Cd3 Hg2 Mg1 S6 (P3m1) (uniaxially strained by +1.6% along [11-20]) was studied in DFT-HSE06, where its calculated E_gap equals 1.32 eV.
Ba1 Cu4 Sb4 Sr3 (C2/m) was studied in MS-B86bl, where its calculated E_gap equals 0.00 eV.
Within r2SCAN+SOC, Al1 B1 Ga2 N4 (R3m) is found to have a V/N of 9.8 Å^3/atom.
Within DFT-PBEsol, CaLuRh2 (Cmmm) is found to have a D(E) averaged from about 0.4 eV below to about 0.4 eV above E_F of 0.367 states/eV per atom and a max. Γ phonon freq. (computed cell) of 236.1 1/cm.
Within DFT-PBEsol, Ca6 Hf1 S8 (Fm-3m) is found to have an elastic tensor component C44 of 30.37 GPa, a Hill-averaged Poisson ratio of 0.227, a longitudinal acoustic velocity (polycrystalline average) of 5.681 km s⁻¹, a polycrystalline shear wave velocity of 3.378 km s⁻¹ and a Debye temperature from elastic constants of 390.1 K.
Within TASK, Hg1 S6 Se1 Zn6 (R3m) is found to have a calculated smallest direct gap of 2.042 eV.
Al1 Nb2 O8 Sc1 (P2) was studied in DFT-PBEsol, where its static dielectric constant ε_0 equals 26.0.
Within SevenNet-l3i5 (machine-learned potential), Ni5AuSn6 (R-3) (-0.75% biaxial strain in the (0001) plane) is found to have a softest optical mode frequency at q = 0 (negative if unstable) of 51.64 1/cm.
B1 Ba1 N3 Sr2 (P4/mmm) was studied in DFT-r2SCAN, where its electron effective mass m* equals 0.33 m_e.
Hf2 S1 (P63/mmc) was studied in DFT (LDA), where its V/N equals 18.4 Å^3/atom.
Ag1 Ca2 In1 (P4/mmm) was studied in PET-OMat-S (machine-learned potential), where its elastic tensor component C11 equals 69.63 GPa, its elastic tensor component C12 equals 11.20 GPa, its elastic tensor component C13 equals 23.45 GPa, its elastic tensor component C33 equals 58.62 GPa and its elastic tensor component C44 equals 25.61 GPa.
Cl4 Cs2 F2 Se1 (I4/mmm) (uniaxially strained by +1.5% along [110]) was studied in SG4, where its relative permittivity ε_r (electronic contribution, averaged over directions) equals 2.935 and its directionally averaged long-wavelength refractive index equals 1.713.
Within WC, Cu1 Nb1 (Pmmn) is found to have a D(E) averaged from about 0.2 eV below to about 0.2 eV above E_F of 0.609 states/eV per atom and a Fermi velocity averaged over the Fermi surface of 3.710 10⁵ m/s.
K6H4IBr (C2/m) was studied in DFT-PBEsol (remark: doubtful), where its electron effective mass m* equals 0.58 m_e.
Within AM05+SOC, Ag2 Au1 Sc1 (I4/mmm) is found to have a D(E) averaged from about 0.2 eV below to about 0.2 eV above E_F of 0.395 states/eV per atom.
Within DFT-r2SCAN, Ga1 In1 O3 (R3c) ((0001)-plane biaxial strain: +0.75%) is found to have a calculated E_gap of 2.35 eV. Experiment gives unstrained Ga1 In1 O3 (β-Ga2O3 type, C2/m) a band gap of 3.3 eV (approximate).